DFT results

[PBE] ordered InP0.5As0.5 (R3m, rhombohedral), -1.2% (0001) biaxial strain: strain normal to the (0001) plane = 0.680 %